Computed values

According to TM, neutral antisite Ir on the Ta sublattice in LaTa$_2$Ir$_2$ (space group I4/mmm) (25-atom supercell, elemental reference states) (remark: doubtful: it includes the strain energy of another functional's geometry) has a formation energy of 0.8 eV.
According to r2SCAN+SOC, a neutral N vacancy (next to 1 Ti and 5 Zr) in ordered Zr$_{0.75}$Ti$_{0.25}$N (space group Cmmm) (32-atom supercell, elemental reference states) has a formation energy of 3.5 eV.
According to LDA, a neutral Mg vacancy in MgYSn$_2$ (space group I$\bar{4}$2m) (32-atom supercell, elemental reference states) (remark: doubtful: it includes the strain energy of another functional's geometry) has a formation energy of 1.6 eV.
According to PET-OMat-S (machine-learned potential), a neutral Mg vacancy (site 2 of 3) in MgCdS2 (space group P3m1) (48-atom cell, from the pure elements) has a formation energy of 5.1 eV.
At the r2SCAN level, a neutral interstitial H atom in ZrVO$_4$ (space group P2/c) (24-atom supercell, elemental reference states) shows a formation energy of 0.5 eV.
According to r2SCAN, a neutral Zr-on-Sn antisite in Zr5AlSn2 (space group C2/c) (32-atom cell, from the pure elements) has a formation energy of 2.4 eV.
At the r2SCAN+SOC level, neutral antisite Mg on the Ag sublattice (5-fold site) in Ba$_2$MgAg$_3$Sn$_4$ (space group P$\bar{4}$m2) (30-atom supercell, elemental reference states) (remark: doubtful: it includes the strain energy of another functional's geometry) shows a formation energy of -0.1 eV.
According to TM, a neutral Ir vacancy in Ba$_2$IrPtGe (space group P4/nmm) (30-atom supercell, elemental reference states) (remark: doubtful: it includes the strain energy of another functional's geometry) has a formation energy of 1.4 eV.
At the PBEsol+D3(BJ) level, neutral antisite Ga on the In sublattice (next to 1 In, 1 S and 2 Se) in In$_3$GaSe$_2$S$_2$ (space group Pm) (32-atom supercell, elemental reference states) (remark: doubtful: it includes the strain energy of another functional's geometry) shows a formation energy of -0.1 eV.
According to LDA, a neutral Te vacancy (site 2 of 2) in TiTe$_2$ (space group P6$_3$mc) (24-atom supercell, Te-rich conditions) (remark: doubtful: it includes the strain energy of another functional's geometry) has a formation energy of 2.6 eV.
At the PBEsol level, a neutral vacant P site (site 3 of 5) in ordered In0.2Ga0.2Al0.6P (space group #8) (30-atom cell, from the pure elements) shows a formation energy of 4.1 eV.
According to r2SCAN, a neutral Zr-on-Pd antisite in Zr4CoPd (space group P4/mcc) (24-atom cell, from the pure elements) has a formation energy of 2.5 eV.
At the PET-OMAD-S (machine-learned potential) level, a neutral Sc vacancy (site 1 of 3) in Sc$_5$CuZn$_4$ (space group P4/mmm) (40-atom supercell, elemental reference states) shows a formation energy of 2.0 eV.
According to r2SCAN+SOC, neutral antisite Sc on the Rh sublattice in Sc$_5$Rh$_2$Au (space group Fmmm) (32-atom supercell, elemental reference states) (remark: doubtful: it includes the strain energy of another functional's geometry) has a formation energy of 3.7 eV.
According to r2SCAN+SOC, a neutral N vacancy (next to 2 Ge and 2 Si) in HfGe$_3$Si$_2$N$_8$ (space group R3m) (28-atom supercell, elemental reference states) (remark: doubtful: it includes the strain energy of another functional's geometry) has a formation energy of 3.6 eV.
At the MACE-MPA-0+D3(BJ) (machine-learned potential) level, a neutral interstitial lithium atom (Li(i)) in AlCl3 (aluminum chloride) (space group R-3) (32-atom cell, Al-rich) shows a formation energy of -2.2 eV.
According to rVV10, neutral interstitial Se in La$_2$SeF$_2$Cl$_2$ (space group R$\bar{3}$m) (28-atom supercell, elemental reference states) has a formation energy of 2.0 eV.
According to PET-MAD-S 1.6 (machine-learned potential), neutral interstitial Ca in ordered CaMg$_{0.5}$Zn$_{1.5}$ (space group R$\bar{3}$m) (24-atom supercell, elemental reference states) has a formation energy of 1.6 eV.
At the PBEsol level, a neutral Ru vacancy (12-fold site) in YRu$_6$As$_4$ (space group P$\bar{6}$m2) (33-atom supercell, elemental reference states) shows a formation energy of 0.7 eV.
At the MACE-MPA-0 (machine-learned potential) level, a neutral Ti vacancy (site 1 of 6) in Ti$_6$Cr$_2$C$_3$N$_5$ (space group P1) (32-atom supercell, elemental reference states) shows a formation energy of 5.1 eV.
According to r2SCAN, a neutral C interstitial in Ti4GeC2P (space group P-6m2) (32-atom cell, from the pure elements) has a formation energy of 2.2 eV.
According to HSE06, a neutral Au vacancy (next to 4 O) in AuO (space group C2/c) (32-atom cell, O-rich) (remark: doubtful: it includes the strain energy of another functional's geometry) has a formation energy of 2.5 eV.
According to r2SCAN+rVV10, a neutral S interstitial in Ga2SSe2 (space group I41md) (50-atom cell, from the pure elements) has a formation energy of 0.2 eV.
According to SevenNet-0 (machine-learned potential), neutral antisite S on the Nb sublattice in Nb$_2$Pt$_3$S$_8$Se$_2$ (space group P$\bar{3}$m1) (45-atom supercell, elemental reference states) (remark: doubtful: it includes the strain energy of another functional's geometry) has a formation energy of 3.6 eV.